| Formula | Symmetry | Functional | Remark | Formation energy from the elements [eV atom⁻¹] |
|---|---|---|---|---|
| Y2TeS | P63/mmc | r2SCAN meta-GGA | - | -2.0 |
| SnPb₂S₂Se | I4/mmm | SCAN | doubtful: it includes the strain energy of another functional's geometry | -0.5 |